Calculated properties

Crystal & Space group & Functional & Result \\
\hline
orthorhombic HfCu2Rb2Te4 & C222 & r2SCAN+rVV10 shifted to the HSE06 gap & long-wavelength index of refraction 2.56; optical permittivity ε_opt 6.53; refractive index at 589 nm 2.87; zero-frequency electronic birefringence Δn(0) 0.100; birefringence value (Δn) at λ = 589 nm 0.151; direct optical absorption onset E_onset at 1 μm⁻¹ 2.39 eV \\
monoclinic Bi2LaCs3S6 & C2/m & r2SCAN+rVV10 shifted to the HSE06 gap & long-wavelength index of refraction 2.51; optical permittivity ε_opt 6.31; refractive index at 589 nm 2.72; zero-frequency electronic birefringence Δn(0) 0.159; birefringence value (Δn) at λ = 589 nm 0.222; Abbe number Vd 9.1 \\
triclinic Nb3InLiCl9 & P-1 & r2SCAN shifted to the HSE06 gap & long-wavelength index of refraction 2.56; optical permittivity ε_opt 6.58; refractive index at 589 nm 2.12; zero-frequency electronic birefringence Δn(0) 0.031; birefringence value (Δn) at λ = 589 nm 0.069; direct optical absorption onset E_onset at 1 μm⁻¹ 1.44 eV \\
trigonal MnCaCs2I6 & P-3m1 & r2SCAN+U+rVV10 shifted to the HSE06 gap & long-wavelength index of refraction 1.94; optical permittivity ε_opt 3.74; refractive index at 589 nm 2.00; zero-frequency electronic birefringence Δn(0) 0.001; birefringence value (Δn) at λ = 589 nm 0.001; Abbe number Vd 22 \\
triclinic TaMnCa2O6 & P-1 & r2SCAN+U shifted to the HSE06 gap & long-wavelength index of refraction 2.08; optical permittivity ε_opt 4.31; refractive index at 589 nm 2.13; zero-frequency electronic birefringence Δn(0) 0.097; birefringence value (Δn) at λ = 589 nm 0.121; Abbe number Vd 23 \\
trigonal Rb3AmP2O8 & P-3m1 & r2SCAN shifted to the HSE06 gap & long-wavelength index of refraction 1.60; optical permittivity ε_opt 2.57; refractive index at 589 nm 1.62; zero-frequency electronic birefringence Δn(0) 0.006; birefringence value (Δn) at λ = 589 nm 0.007; Abbe number Vd 67 \\
orthorhombic Cd3Cs2Te4 & Ibam & r2SCAN+rVV10 shifted to the HSE06 gap & long-wavelength index of refraction 2.44; optical permittivity ε_opt 5.97; refractive index at 589 nm 2.68; zero-frequency electronic birefringence Δn(0) 0.013; birefringence value (Δn) at λ = 589 nm 0.006; direct optical absorption onset E_onset at 1 μm⁻¹ 2.61 eV \\
monoclinic Ca2GeSe4 & P2_1 & r2SCAN+rVV10 shifted to the HSE06 gap & long-wavelength index of refraction 2.47; optical permittivity ε_opt 6.10; refractive index at 589 nm 2.66; zero-frequency electronic birefringence Δn(0) 0.048; birefringence value (Δn) at λ = 589 nm 0.063; direct optical absorption onset E_onset at 1 μm⁻¹ 2.77 eV \\
K2Ag2HfTe4 & C222 & r2SCAN+rVV10 shifted to the HSE06 gap & long-wavelength index of refraction 2.52; optical permittivity ε_opt 6.35; refractive index at 589 nm 2.83; zero-frequency electronic birefringence Δn(0) 0.072; birefringence value (Δn) at λ = 589 nm 0.139; direct optical absorption onset E_onset at 1 μm⁻¹ 2.49 eV \\
trigonal NiEuAtO6 & P312 & r2SCAN+U shifted to the HSE06 gap & long-wavelength index of refraction 2.34; optical permittivity ε_opt 5.47; refractive index at 589 nm 3.81; zero-frequency electronic birefringence Δn(0) 0.213; birefringence value (Δn) at λ = 589 nm 1.274; direct optical absorption onset E_onset at 1 μm⁻¹ 2.06 eV \\
monoclinic LiFr2F3 & C2/m & r2SCAN shifted to the HSE06 gap & long-wavelength index of refraction 1.57; optical permittivity ε_opt 2.45; refractive index at 589 nm 1.58; zero-frequency electronic birefringence Δn(0) 0.011; birefringence value (Δn) at λ = 589 nm 0.011; Abbe number Vd 74 \\
Ba2NbN3 & C2/c & r2SCAN shifted to the HSE06 gap & long-wavelength index of refraction 2.42; optical permittivity ε_opt 5.88; refractive index at 589 nm 2.58; zero-frequency electronic birefringence Δn(0) 0.077; birefringence value (Δn) at λ = 589 nm 0.085; Abbe number Vd 11 \\